compound; space group; method; result
triclinic C₃H₅F₆FeN₄O₃P; P1̄, No. 2; r2SCAN+rVV10; "C–H nearest-neighbor distance 1.09 Å; O–N nearest-neighbor distance 1.14 Å; C–N nearest-neighbor distance 1.15 Å; P–F nearest-neighbor distance 1.62 Å; Fe–N nearest-neighbor distance 1.66 Å"
tetragonal In₃AgY; I4mm, No. 107; r2SCAN; "Ag–In nearest-neighbor distance 2.60 Å; Y–In nearest-neighbor distance 3.39 Å"
orthorhombic CdK₂BrCl₃; Immm, No. 71; r2SCAN+rVV10; "Cd–Cl nearest-neighbor distance 2.58 Å; Cd–Br nearest-neighbor distance 2.70 Å; K–Cl nearest-neighbor distance 3.02 Å"
K2AgCeBr6; P21/c; r2SCAN+U; "Ag–Br nearest-neighbor distance 2.85 Å; Ce–Br nearest-neighbor distance 2.91 Å; K–Br nearest-neighbor distance 3.30 Å"
hexagonal PtCaSb; P6̄m2, No. 187; r2SCAN; "Pt–Sb nearest-neighbor distance 2.60 Å; Ca–Sb nearest-neighbor distance 3.32 Å"
hexagonal Bi₂Ti₇; P6̄2m, No. 189; r2SCAN; "minimum Ti–Ti interatomic distance 2.55 Å; Ti–Bi nearest-neighbor distance 2.88 Å"
orthorhombic In₄AgPdSr₂; Amm2, No. 38; r2SCAN; "Pd–In nearest-neighbor distance 2.80 Å; Ag–In nearest-neighbor distance 2.85 Å; Sr–Pd nearest-neighbor distance 3.12 Å; Sr–Ag nearest-neighbor distance 3.18 Å"
tetragonal EuNa₂P₄O₁₂; P4/nbm, No. 125; r2SCAN; "P–O nearest-neighbor distance 1.49 Å; Na–O nearest-neighbor distance 2.32 Å; Eu–O nearest-neighbor distance 2.57 Å"